First-principles data

rhombohedral Bi$_{2}$Sn$_{3}$Sb$_{6}$ (No. 166) was studied in r2SCAN+rVV10, where its calculated density equals 7.40 g/cm³, its formation energy ΔE$_{cp}$ relative to the most competing phases equals 20 meV atom⁻¹, its cohesive energy of the solid equals 2.92 eV per atom and its total DOS at the Fermi energy equals 0.20 per eV per atom.
orthorhombic TlRbTeO$_{3}$ (No. 31) was studied in r2SCAN meta-GGA, where its calculated density equals 5.66 g/cm³ and its cohesive energy of the solid equals 3.51 eV per atom.
Within r2SCAN+rVV10, tetragonal YAsTe (No. 129) is found to have a calculated density of 6.48 g/cm³, a formation energy ΔE$_{cp}$ relative to the most competing phases of 47 meV atom⁻¹, a cohesive energy of the solid of 4.65 eV per atom and a total DOS at the Fermi energy of 0.32 per eV per atom.
monoclinic BaSeO$_{3}$ (No. 11) was studied in r2SCAN+rVV10, where its calculated density equals 5.14 g/cm³, its formation energy ΔE$_{cp}$ relative to the most competing phases equals -141 meV atom⁻¹ and its cohesive energy of the solid equals 4.82 eV per atom.
hexagonal NbI$_{3}$ (No. 193) was studied in r2SCAN+D4, where its calculated density equals 5.23 g/cm³ and its formation energy ΔE$_{cp}$ relative to the most competing phases equals 33 meV atom⁻¹.
rhombohedral ZnN$_{2}$O$_{6}$ (No. 148) was studied in r2SCAN+rVV10, where its calculated density equals 3.19 g/cm³, its formation energy ΔE$_{cp}$ relative to the most competing phases equals -106 meV atom⁻¹ and its cohesive energy of the solid equals 3.79 eV per atom.
Within r2SCAN meta-GGA, trigonal Sn$_{12}$As$_{2}$P$_{7}$ (No. 156) is found to have a calculated density of 5.98 g/cm³, a cohesive energy of the solid of 3.27 eV per atom and a total DOS at the Fermi energy of 0.296 per eV per atom.
Within r2SCAN meta-GGA, tetragonal TcLaSiH (No. 129) is found to have a calculated density of 6.38 g/cm³, a cohesive energy of the solid of 4.97 eV per atom and a total DOS at the Fermi energy of 0.393 per eV per atom.
Within r2SCAN meta-GGA, Rb4Au3 (I-43d) is found to have a calculated density of 5.61 g/cm³, a formation energy ΔE$_{cp}$ relative to the most competing phases of 25 meV atom⁻¹, a cohesive energy of the solid of 2.16 eV per atom and a total DOS at the Fermi energy of 0.86 per eV per atom.
Within vdW-DF-cx, CsHI2Cl2 (C2/m) is found to have a calculated density of 3.79 g/cm³ and a formation energy ΔE$_{cp}$ relative to the most competing phases of 42 meV atom⁻¹.
Sr2IrSiC6 (P-6m2) was studied in DFT (PBEsol), where its calculated density equals 5.34 g/cm³ and its total DOS at the Fermi energy equals 0.33 per eV per atom.
Within r2SCAN+rVV10, orthorhombic CrHgO$_{4}$ (No. 31) is found to have a calculated density of 6.26 g/cm³, a formation energy ΔE$_{cp}$ relative to the most competing phases of 14 meV atom⁻¹ and a cohesive energy of the solid of 3.99 eV per atom. Measurements on CrHgO4 (monoclinic) find a density of 6.06 g/cm³ (298 K).
orthorhombic SrRbBr$_{3}$ (No. 62) was studied in r2SCAN meta-GGA, where its calculated density equals 3.54 g/cm³, its formation energy ΔE$_{cp}$ relative to the most competing phases equals 9 meV atom⁻¹ and its cohesive energy of the solid equals 3.57 eV per atom.
trigonal LaK$_{2}$O$_{2}$ (No. 164) was studied in DFT (PBE), where its calculated density equals 3.23 g/cm³, its formation energy ΔE$_{cp}$ relative to the most competing phases equals 72 meV atom⁻¹, its cohesive energy of the solid equals 4.48 eV per atom and its total DOS at the Fermi energy equals 0.13 per eV per atom.
Y2SiBr (P63/mmc) was studied in r2SCAN meta-GGA, where its calculated density equals 4.49 g/cm³, its formation energy ΔE$_{cp}$ relative to the most competing phases equals 79 meV atom⁻¹, its cohesive energy of the solid equals 4.76 eV per atom and its total DOS at the Fermi energy equals 0.44 per eV per atom.
Within r2SCAN meta-GGA, tetragonal ScNaF$_{4}$ (No. 125) is found to have a calculated density of 3.37 g/cm³ and a cohesive energy of the solid of 5.26 eV per atom.
NaZr2CO2 (No. 164) was studied in DFT (PBEsol), where its calculated density equals 5.57 g/cm³ and its total DOS at the Fermi energy equals 0.16 per eV per atom.
tetragonal ZnBaSb$_{8}$ (No. 129) was studied in DFT (PBEsol), where its calculated density equals 6.80 g/cm³ and its total DOS at the Fermi energy equals 0.40 per eV per atom.
Within r2SCAN+rVV10, orthorhombic MgTeO$_{4}$ (No. 65) is found to have a calculated density of 5.43 g/cm³, a formation energy ΔE$_{cp}$ relative to the most competing phases of 23 meV atom⁻¹ and a cohesive energy of the solid of 4.44 eV per atom.
Within r2SCAN meta-GGA, BaSrCu4 (P6/mmm) is found to have a calculated density of 5.72 g/cm³, a formation energy ΔE$_{cp}$ relative to the most competing phases of 46 meV atom⁻¹, a cohesive energy of the solid of 3.24 eV per atom and a total DOS at the Fermi energy of 0.45 per eV per atom.
NaNbS6 (Cc) was studied in r2SCAN meta-GGA, where its calculated density equals 2.95 g/cm³, its formation energy ΔE$_{cp}$ relative to the most competing phases equals -12 meV atom⁻¹ and its cohesive energy of the solid equals 3.93 eV per atom.
cubic Rh$_{3}$ZrC (No. 221) was studied in DFT (PBE), where its calculated density equals 9.75 g/cm³, its formation energy ΔE$_{cp}$ relative to the most competing phases equals 231 meV atom⁻¹, its cohesive energy of the solid equals 6.57 eV per atom and its total DOS at the Fermi energy equals 1.24 per eV per atom.
Within r2SCAN meta-GGA, orthorhombic CdSrNa$_{2}$Sb$_{2}$ (No. 26) is found to have a calculated density of 4.58 g/cm³, a formation energy ΔE$_{cp}$ relative to the most competing phases of -32 meV atom⁻¹ and a cohesive energy of the solid of 2.46 eV per atom.
orthorhombic TlHCO$_{2}$ (No. 63) was studied in r2SCAN meta-GGA, where its calculated density equals 4.33 g/cm³ and its cohesive energy of the solid equals 4.40 eV per atom.